Crystal	Symmetry	Case	Theory	Result	measured
orthorhombic LaAu7Zn5	Imm2, no. 44	-	DFT-r2SCAN	crystal density 13.48 g/cc; ΔE vs. competing phases 20 meV atom⁻¹; E_coh 3.11 eV per atom; electronic density of states at the Fermi level N(EF) 0.34 per eV per atom	-
rhombohedral Sc3Co4Sn	R-3m, no. 166	-	DFT-PBEsol	crystal density 7.04 g/cc; ΔE vs. competing phases 81 meV atom⁻¹; electronic density of states at the Fermi level N(EF) 0.47 per eV per atom	-
Li2HgSiC2	I-42d	-	DFT-r2SCAN	crystal density 6.85 g/cc; E_coh 3.62 eV per atom	-
triclinic Gd3CuO6	P-1, no. 2	-	DFT-r2SCAN	crystal density 7.85 g/cc; ΔE vs. competing phases 14 meV atom⁻¹; E_coh 6.27 eV per atom	-
orthorhombic CdBe4Te5	Pmn2_1, no. 31	-	r²SCAN+rVV10	crystal density 5.34 g/cc; ΔE vs. competing phases 34 meV atom⁻¹; E_coh 3.38 eV per atom	-
triclinic Sr7LaIr4Ta4O24	P1, no. 1	-	DFT-r2SCAN	crystal density 8.57 g/cc; ΔE vs. competing phases 75 meV atom⁻¹; E_coh 6.30 eV per atom; electronic density of states at the Fermi level N(EF) 0.17 per eV per atom	-
Ba6MgNi2W3O18	I4/mmm	-	DFT-r2SCAN	crystal density 7.57 g/cc; ΔE vs. competing phases 0 meV atom⁻¹; E_coh 6.03 eV per atom	-
Ca6C9H9I2Br10	P-3	-	DFT-r2SCAN	crystal density 2.97 g/cc; ΔE vs. competing phases 29 meV atom⁻¹; E_coh 4.44 eV per atom	-
hexagonal ReB2	P6_3/mmc, no. 194	-	DFT-r2SCAN	crystal density 12.68 g/cc; ΔE vs. competing phases -91 meV atom⁻¹; E_coh 7.03 eV per atom; electronic density of states at the Fermi level N(EF) 0.20 per eV per atom	density 12.68 g/cm³ (hexagonal, theoretical density)
hexagonal Ce3Nb2Si3	P6_3/mcm, no. 193	-	DFT-r2SCAN	crystal density 7.03 g/cc; E_coh 5.34 eV per atom; electronic density of states at the Fermi level N(EF) 1.359 per eV per atom	-
CuGe2N3	Cmc21	-	DFT-r2SCAN	crystal density 6.19 g/cc; ΔE vs. competing phases 110 meV atom⁻¹; E_coh 4.36 eV per atom	-
AcPdTl	P63/mmc	-	DFT-r2SCAN	crystal density 10.86 g/cc; E_coh 3.88 eV per atom; electronic density of states at the Fermi level N(EF) 0.722 per eV per atom	-
MgWN2	P-6m2	no spin	DFT-r2SCAN	crystal density 9.95 g/cc; E_coh 5.77 eV per atom	-
triclinic Cs12Zn5GeSe12	P1, no. 1	-	r²SCAN+rVV10	crystal density 4.53 g/cc; ΔE vs. competing phases 46 meV atom⁻¹; E_coh 3.00 eV per atom	-
tetragonal In2Se3	I4_1/amd, no. 141	-	r²SCAN+rVV10	crystal density 5.71 g/cc; ΔE vs. competing phases -25 meV atom⁻¹; E_coh 3.35 eV per atom	In2Se3 (phase not stated): density 5.7 g/cm³, cohesive energy 3.05 eV per atom (heats of formation)
Sr2VO4	I4/mmm	-	r²SCAN+U	crystal density 5.21 g/cc; ΔE vs. competing phases -12 meV atom⁻¹	-